Simulation summary

gas-phase dissociation i-C3F7OCH3 → CF3CF(O)CF3 + CH3, parent molecule: heptafluoroisopropyl methyl ether by ωB97M-V//ωB97X-D3(BJ) (remark: not checked against measurements) => ΔE<sub>diss</sub>(0 K) 3.71 eV
gas-phase dissociation Nb(OEt)5 → Nb(OEt)4 + OEt by r2SCAN-D4//ωB97X-D3(BJ) (remark: not checked against measurements; a structure keeps a stray imaginary mode) => ΔE<sub>diss</sub>(0 K) 3.84 eV
the gas-phase dissociation CMe → C + CH3 by PBE0-D3(BJ)//ωB97X-D3(BJ) (remark: not checked against measurements) => ΔE<sub>diss</sub>(0 K) 3.84 eV
gas-phase bond fission of HCOOH yielding HOCO + H, parent molecule: formic acid by r2SCAN-D4//ωB97X-D3(BJ) (remark: not checked against measurements) => ΔE<sub>diss</sub>(0 K) 4.07 eV
gas-phase bond fission of SiF<sub>3</sub>(SH) yielding SiF<sub>2</sub>(SH) + F by CCSD(T)//ωB97X-D3(BJ) (remark: not checked against measurements) => ΔE<sub>diss</sub>(0 K) 6.93 eV
the gas-phase dissociation GaMe(iBu) → GaMe + iBu by B2GP-PLYP-D3(BJ)//ωB97X-D3(BJ) (remark: not checked against measurements) => ΔE<sub>diss</sub>(0 K) 1.30 eV
gas-phase dissociation HfCl4(SMe2) → HfCl4 + Me2S by r2SCAN-D4//ωB97X-D3(BJ) (remark: not checked against measurements) => ΔE<sub>diss</sub>(0 K) 0.76 eV
the gas-phase dissociation TeH(SMe) → TeH + SMe by B2GP-PLYP-D3(BJ)//ωB97X-D3(BJ) (remark: not checked against measurements) => ΔE<sub>diss</sub>(0 K) 2.02 eV
the gas-phase dissociation GeO(OH) → Ge(OH) + O by CCSD(T)//ωB97X-D3(BJ) (remark: not checked against measurements) => ΔE<sub>diss</sub>(0 K) 4.12 eV
gas-phase bond fission of SnFCl yielding SnCl + F by ωB97M-V//ωB97X-D3(BJ) (remark: not checked against measurements) => ΔE<sub>diss</sub>(0 K) 5.07 eV
cleavage of the RuF₂–NH₂ bond in gas-phase RuF₂(NH₂) by ωB97M-V//ωB97X-D3(BJ) (remark: not checked against measurements; a ground state's spin is unsure) => ΔE<sub>diss</sub>(0 K) 2.14 eV
the gas-phase dissociation WFCl5 → WCl5 + F by r2SCAN-D4//ωB97X-D3(BJ) (remark: not checked against measurements) => ΔE<sub>diss</sub>(0 K) 4.15 eV
gas-phase dissociation SiMe2(NC4H8) → SiMe(NC4H8) + CH3, ligand: pyrrolidino by B2GP-PLYP-D3(BJ)//ωB97X-D3(BJ) (remark: not checked against measurements) => ΔE<sub>diss</sub>(0 K) 2.02 eV
reaction In(SiH<sub>3</sub>)<sub>2</sub>(g) → In(SiH<sub>3</sub>)(g) + SiH<sub>3</sub>(g) by PBE0-D3(BJ)//ωB97X-D3(BJ) (remark: not checked against measurements) => ΔE<sub>diss</sub>(0 K) 1.30 eV
the gas-phase dissociation CF3SO3H → SO2(OH) + CF3, parent molecule: trifluoromethanesulfonic acid by ωB97M-V//ωB97X-D3(BJ) (remark: not checked against measurements) => ΔE<sub>diss</sub>(0 K) 2.94 eV
gas-phase dissociation TiCp2Cl → TiCp2 + Cl by B2GP-PLYP-D3(BJ)//ωB97X-D3(BJ) (remark: not checked against measurements) => ΔE<sub>diss</sub>(0 K) 4.41 eV
the gas-phase dissociation AsMe2Ph → AsMePh + CH3 by r2SCAN-D4//ωB97X-D3(BJ) (remark: not checked against measurements) => ΔE<sub>diss</sub>(0 K) 2.38 eV
gas-phase dissociation ZrCpBr2 → ZrBr2 + Cp by r2SCAN-D4//ωB97X-D3(BJ) (remark: not checked against measurements) => ΔE<sub>diss</sub>(0 K) 4.59 eV
gas-phase dissociation SiMe3(OEt) → SiMe3 + OEt by r2SCAN-D4//ωB97X-D3(BJ) (remark: not checked against measurements; a structure keeps a stray imaginary mode) => ΔE<sub>diss</sub>(0 K) 4.68 eV
gas-phase dissociation Ru(CO)4(thf) → Ru(CO)4 + THF, thf: tetrahydrofuran by B2GP-PLYP-D3(BJ)//ωB97X-D3(BJ) (remark: not checked against measurements) => ΔE<sub>diss</sub>(0 K) 0.71 eV
the gas-phase dissociation AsI → As + I by r2SCAN-D4//ωB97X-D3(BJ) (remark: not checked against measurements) => ΔE<sub>diss</sub>(0 K) 2.26 eV
gas-phase bond fission of CaF<sub>2</sub> yielding CaF + F by ωB97M-V//ωB97X-D3(BJ) (remark: not checked against measurements) => ΔE<sub>diss</sub>(0 K) 6.04 eV
gas-phase bond fission of SiHClBrI yielding SiClBrI + H by r2SCAN-D4//ωB97X-D3(BJ) (remark: not checked against measurements) => ΔE<sub>diss</sub>(0 K) 3.49 eV
CoF → Co + F (gas phase) by ωB97M-V//ωB97X-D3(BJ) (remark: not checked against measurements; a ground state's spin is unsure; spin-contaminated) => ΔE<sub>diss</sub>(0 K) 4.87 eV
gas-phase dissociation Nb(O)Me → NbMe + O by r2SCAN-D4//ωB97X-D3(BJ) (remark: not checked against measurements) => ΔE<sub>diss</sub>(0 K) 7.62 eV
gas-phase dissociation BH3(py) → BH2(py) + H, py: pyridine by r2SCAN-D4//ωB97X-D3(BJ) (remark: not checked against measurements) => ΔE<sub>diss</sub>(0 K) 2.83 eV
the gas-phase dissociation SnH2(OH2) → SnH(OH2) + H by r2SCAN-D4//ωB97X-D3(BJ) (remark: not checked against measurements) => ΔE<sub>diss</sub>(0 K) 2.68 eV
gas-phase bond fission of BClI yielding BCl + I by r2SCAN-D4//ωB97X-D3(BJ) (remark: not checked against measurements) => ΔE<sub>diss</sub>(0 K) 2.33 eV
gas-phase bond fission of HCHO yielding CH<sub>2</sub> + O by B2GP-PLYP-D3(BJ)//ωB97X-D3(BJ) (remark: not checked against measurements) => ΔE<sub>diss</sub>(0 K) 7.55 eV
gas-phase dissociation InH(OMe)2 → In(OMe)2 + H by r2SCAN-D4//ωB97X-D3(BJ) (remark: not checked against measurements) => ΔE<sub>diss</sub>(0 K) 2.67 eV
gas-phase dissociation MoMe(CO)3 → Mo(CO)3 + CH3 by ωB97M-V//ωB97X-D3(BJ) (remark: not checked against measurements) => ΔE<sub>diss</sub>(0 K) 1.76 eV
gas-phase bond fission of YI<sub>2</sub> yielding YI + I by CCSD(T)//ωB97X-D3(BJ) (remark: not checked against measurements) => ΔE<sub>diss</sub>(0 K) 3.42 eV